Calculated properties

formula & case & functional & remark & result \\
\hline
polar orthorhombic (Pca21) HfO2 with Sc on 12.5% of the cation sites and compensating vacancies on 3.12% of the O sites & stress-free, one quasi-random Hf28Sc4O62 cell, single domain, axis 1 the long one and 3 along the polarization as counted from fluorite & r2SCAN+rVV10 & not checked against measurements & stress-form piezoelectric constant (e33) -0.97 C/m2; stress-form piezoelectric constant (e31) -0.88 C/m2; stress-form piezoelectric constant (e32) -1.02 C/m2; stress-form piezoelectric constant (e15) -0.07 C/m2; stress-form piezoelectric constant (e24) 0.59 C/m2 \\
Be/Si co-substituted wurtzite GaN with cation-site fractions of 8.33% Be and 8.33% Si & fully relaxed, single Ga$_{40}$Be$_4$Si$_4$N$_{48}$ SQS, single domain & PBEsol & not checked against measurements & stress-form piezoelectric constant (e33) 0.63 C/m2; stress-form piezoelectric constant (e31) -0.41 C/m2; stress-form piezoelectric constant (e15) -0.26 C/m2; piezoelectric modulus e$_{31}$,f of a laterally clamped film -0.56 C/m2 \\
Zn/Hf co-substituted wurtzite AlN with cation-site fractions of 16.7% Zn and 16.7% Hf & film orientation (0001), -1% biaxial strain, single quasi-random Al$_{32}$Zn$_8$Hf$_8$N$_{48}$ supercell, mono-domain & LDA & not checked against measurements & stress-form piezoelectric constant (e33) 2.04 C/m2; stress-form piezoelectric constant (e31) -0.74 C/m2; stress-form piezoelectric constant (e15) -0.41 C/m2; piezoelectric modulus e$_{31}$,f of a laterally clamped film -1.71 C/m2 \\
Ca/Hf co-substituted wurtzite GaN with cation-site fractions of 8.33% Ca and 8.33% Hf & film orientation (0001), 0% biaxial strain, single quasi-random Ga$_{40}$Ca$_4$Hf$_4$N$_{48}$ supercell, mono-domain & PBEsol & not checked against measurements & stress-form piezoelectric constant (e33) 1.10 C/m2; stress-form piezoelectric constant (e31) -0.46 C/m2; stress-form piezoelectric constant (e15) -0.31 C/m2; piezoelectric modulus e$_{31}$,f of a laterally clamped film -0.86 C/m2 \\
polar orthorhombic (Pca21) HfO2 with Lu on 12.5% of the cation sites and compensating vacancies on 3.12% of the O sites & stress-free, one quasi-random Hf28Lu4O62 cell, single domain, axis 1 the long one and 3 along the polarization as counted from fluorite & PBEsol & not checked against measurements & stress-form piezoelectric constant (e33) -0.54 C/m2; stress-form piezoelectric constant (e31) 0.14 C/m2; stress-form piezoelectric constant (e32) -0.97 C/m2; stress-form piezoelectric constant (e15) 0.27 C/m2; stress-form piezoelectric constant (e24) 0.70 C/m2 \\
Li/Zr co-substituted wurtzite GaN with cation-site fractions of 2.08% Li and 4.17% Zr & fully relaxed, single Ga$_{45}$Zr$_2$LiN$_{48}$ SQS, single domain & LDA & not checked against measurements & stress-form piezoelectric constant (e33) 1.00 C/m2; stress-form piezoelectric constant (e31) -0.49 C/m2; stress-form piezoelectric constant (e15) -0.32 C/m2; piezoelectric modulus e$_{31}$,f of a laterally clamped film -0.78 C/m2 \\
Pca21-phase HfO$_2$ doped with 12.5% Y and 6.25% Si (cation-site basis) and containing 3.12% compensating O vacancies (O-site basis) & no applied stress, random alloy modelled by one Hf$_{26}$Y$_4$Si$_2$O$_{62}$ SQS, single-domain, axis convention: 1 the longest axis, 3 parallel to P on the fluorite-referenced branch & PBEsol & not checked against measurements; the polar phase is strongly distorted; functionals disagree widely & stress-form piezoelectric constant (e33) -1.66 C/m2 \\
HfO$_2$:Pb (Pca2₁, 9.38% cation-site substitution, 4.69% of O sites vacant for charge balance) & no applied stress, random alloy modelled by one Hf$_{29}$Pb$_3$O$_{61}$ SQS, single-domain, axis convention: 1 the longest axis, 3 parallel to P on the fluorite-referenced branch & r2SCAN & not checked against measurements & stress-form piezoelectric constant (e33) -1.42 C/m2; stress-form piezoelectric constant (e31) -2.23 C/m2; stress-form piezoelectric constant (e32) -2.02 C/m2; stress-form piezoelectric constant (e15) -0.42 C/m2; stress-form piezoelectric constant (e24) 0.44 C/m2 \\
wurtzite GaN with La on 8.33% of the cation sites & (0001) film at -3% biaxial strain, one quasi-random Ga44La4N48 cell, single domain & LDA & not checked against measurements & stress-form piezoelectric constant (e33) 0.60 C/m2; stress-form piezoelectric constant (e31) -0.77 C/m2; stress-form piezoelectric constant (e15) -0.59 C/m2; piezoelectric modulus e$_{31}$,f of a laterally clamped film -0.97 C/m2 \\
Pca21-phase HfO$_2$ in which Zr fills adjacent cation planes normal to a in turn, on 75% of the cation sites & zero stress, Zr$_{24}$Hf$_8$O$_{64}$ supercell, single domain, axis 1 ∥ long axis, axis 3 ∥ P (fluorite reference) & PBEsol & not checked against measurements & stress-form piezoelectric constant (e33) -1.51 C/m2; stress-form piezoelectric constant (e31) -1.55 C/m2; stress-form piezoelectric constant (e32) -1.70 C/m2; stress-form piezoelectric constant (e15) -0.25 C/m2; stress-form piezoelectric constant (e24) 0.75 C/m2 \\
polar orthorhombic (Pca21) Hf0.5Zr0.5O2 with Gd on 6.25% of the cation sites and compensating vacancies on 1.56% of the O sites & stress-free, one quasi-random Hf15Zr15Gd2O63 cell, single domain, axis 1 the long one and 3 along the polarization as counted from fluorite & HSE06 & not checked against measurements & stress-form piezoelectric constant (e33) -1.27 C/m2; stress-form piezoelectric constant (e31) -1.67 C/m2; stress-form piezoelectric constant (e32) -1.53 C/m2; stress-form piezoelectric constant (e15) -0.28 C/m2; stress-form piezoelectric constant (e24) 0.56 C/m2 \\
Mg/Zr co-substituted wurtzite GaN with cation-site fractions of 4.17% Mg and 4.17% Zr & fully relaxed, single Ga$_{44}$Mg$_2$Zr$_2$N$_{48}$ SQS, single domain & HSE06 & not checked against measurements & stress-form piezoelectric constant (e33) 0.94 C/m2; stress-form piezoelectric constant (e31) -0.44 C/m2; stress-form piezoelectric constant (e15) -0.29 C/m2; piezoelectric modulus e$_{31}$,f of a laterally clamped film -0.71 C/m2 \\
Al$_{0.67}$Sc$_{0.33}$N (wurtzite), B content 16.7% of cation sites & film orientation (0001), +2% biaxial strain, single quasi-random Al$_{24}$Sc$_{16}$B$_8$N$_{48}$ supercell, mono-domain & LDA & not checked against measurements & stress-form piezoelectric constant (e33) 3.24 C/m2; stress-form piezoelectric constant (e31) -0.51 C/m2; stress-form piezoelectric constant (e15) -0.20 C/m2; piezoelectric modulus e$_{31}$,f of a laterally clamped film -3.00 C/m2 \\
AlN (wurtzite), B content 16.7% of cation sites & film orientation (0001), +1% biaxial strain, single quasi-random Al$_{40}$B$_8$N$_{48}$ supercell, mono-domain & LDA & not checked against measurements & stress-form piezoelectric constant (e33) 1.74 C/m2; stress-form piezoelectric constant (e31) -0.53 C/m2; stress-form piezoelectric constant (e15) -0.14 C/m2; piezoelectric modulus e$_{31}$,f of a laterally clamped film -1.10 C/m2 \\
wurtzite-structure GaN with 18.8% cation-site occupancy by titanium and 6.25% charge-compensating metal-site vacancies & fully relaxed, single Ga$_{36}$Ti$_9$N$_{48}$ SQS, single domain & r2SCAN+rVV10 & not checked against measurements & stress-form piezoelectric constant (e33) 1.08 C/m2; stress-form piezoelectric constant (e31) -0.32 C/m2; stress-form piezoelectric constant (e15) -0.17 C/m2; piezoelectric modulus e$_{31}$,f of a laterally clamped film -0.68 C/m2 \\
wurtzite-structure Al$_{0.75}$Sc$_{0.25}$N with 6.25% cation-site occupancy by hafnium and 2.08% charge-compensating metal-site vacancies & film orientation (0001), -1% biaxial strain, single quasi-random Al$_{32}$Sc$_{12}$Hf$_3$N$_{48}$ supercell, mono-domain & r2SCAN & not checked against measurements & stress-form piezoelectric constant (e33) 2.46 C/m2; stress-form piezoelectric constant (e31) -0.68 C/m2; stress-form piezoelectric constant (e15) -0.27 C/m2; piezoelectric modulus e$_{31}$,f of a laterally clamped film -2.02 C/m2 \\
Hf$_{0.5}$Zr$_{0.5}$O$_2$:Gd (Pca2₁, 6.25% cation-site substitution, 1.56% of O sites vacant for charge balance) & (111)-oriented film, ε = 0% (biaxial), one Hf$_{15}$Zr$_{15}$Gd$_2$O$_{63}$ special quasirandom structure, monodomain, x1 along the long cell axis, x3 along P referenced to fluorite & r2SCAN & not checked against measurements & stress-form piezoelectric constant (e33) -1.27 C/m2; stress-form piezoelectric constant (e31) -1.58 C/m2; stress-form piezoelectric constant (e32) -1.58 C/m2; stress-form piezoelectric constant (e15) -0.25 C/m2; stress-form piezoelectric constant (e24) 0.65 C/m2 \\
polar orthorhombic (Pca21) HfO2 with Al on 3.12% of the cation sites and V on 3.12% of the cation sites & stress-free, one quasi-random Hf30AlVO64 cell, single domain, axis 1 the long one and 3 along the polarization as counted from fluorite & HSE06 & not checked against measurements & stress-form piezoelectric constant (e33) -1.63 C/m2; stress-form piezoelectric constant (e31) -2.96 C/m2; stress-form piezoelectric constant (e32) -1.60 C/m2; stress-form piezoelectric constant (e15) -0.67 C/m2; stress-form piezoelectric constant (e24) 0.67 C/m2 \\
Pca21-phase HfO$_2$ doped with 3.12% La and 3.12% Al (cation-site basis) and containing 1.56% compensating O vacancies (O-site basis) & no applied stress, random alloy modelled by one Hf$_{30}$LaAlO$_{63}$ SQS, single-domain, axis convention: 1 the longest axis, 3 parallel to P on the fluorite-referenced branch & HSE06 & not checked against measurements & stress-form piezoelectric constant (e33) -1.38 C/m2; stress-form piezoelectric constant (e31) -1.69 C/m2; stress-form piezoelectric constant (e32) -1.53 C/m2; stress-form piezoelectric constant (e15) -0.28 C/m2; stress-form piezoelectric constant (e24) 0.43 C/m2 \\
AlN (wurtzite), Lu content 8.33% of cation sites & film orientation (0001), +3% biaxial strain, single quasi-random Al$_{44}$Lu$_4$N$_{48}$ supercell, mono-domain & PBEsol & not checked against measurements & stress-form piezoelectric constant (e33) 2.55 C/m2; stress-form piezoelectric constant (e31) -0.56 C/m2; stress-form piezoelectric constant (e15) -0.13 C/m2; piezoelectric modulus e$_{31}$,f of a laterally clamped film -1.81 C/m2 \\
polar orthorhombic (Pca21) Hf0.5Zr0.5O2 with Y on 12.5% of the cation sites and Nb on 12.5% of the cation sites & stress-free, one quasi-random Hf12Zr12Y4Nb4O64 cell, single domain, axis 1 the long one and 3 along the polarization as counted from fluorite & PBEsol & not checked against measurements & stress-form piezoelectric constant (e33) -1.66 C/m2; stress-form piezoelectric constant (e31) -2.00 C/m2; stress-form piezoelectric constant (e32) -1.78 C/m2; stress-form piezoelectric constant (e15) -0.31 C/m2; stress-form piezoelectric constant (e24) 0.82 C/m2 \\
polar orthorhombic (Pca21) Hf0.5Zr0.5O2 with Mg on 6.25% of the cation sites and compensating vacancies on 3.12% of the O sites & stress-free, one quasi-random Hf15Zr15Mg2O62 cell, single domain, axis 1 the long one and 3 along the polarization as counted from fluorite & HSE06 & not checked against measurements & stress-form piezoelectric constant (e33) -0.70 C/m2; stress-form piezoelectric constant (e31) -1.04 C/m2; stress-form piezoelectric constant (e32) -1.10 C/m2; stress-form piezoelectric constant (e15) -0.07 C/m2; stress-form piezoelectric constant (e24) 0.60 C/m2 \\
polar orthorhombic HfO$_2$ (No. 29) with Al on 12.5% of cation sites, filling adjacent cation planes perpendicular to the b axis one after another, and compensating vacancies on 3.12% of O sites & zero stress, Hf$_{28}$Al$_4$O$_{62}$ supercell, single domain, axis 1 ∥ long axis, axis 3 ∥ P (fluorite reference) & HSE06 & not checked against measurements & stress-form piezoelectric constant (e33) -1.62 C/m2; stress-form piezoelectric constant (e31) -1.84 C/m2; stress-form piezoelectric constant (e32) -1.27 C/m2; stress-form piezoelectric constant (e15) -0.63 C/m2; stress-form piezoelectric constant (e24) 0.40 C/m2 \\
wurtzite-structure Zn$_{0.67}$Mg$_{0.33}$O with 12.5% cation-site occupancy by aluminum and 6.25% charge-compensating metal-site vacancies & fully relaxed, single Zn$_{23}$Mg$_{16}$Al$_6$O$_{48}$ SQS, single domain & r2SCAN+rVV10 & not checked against measurements & stress-form piezoelectric constant (e33) 1.64 C/m2; stress-form piezoelectric constant (e31) -0.62 C/m2; stress-form piezoelectric constant (e15) -0.43 C/m2; piezoelectric modulus e$_{31}$,f of a laterally clamped film -1.61 C/m2 \\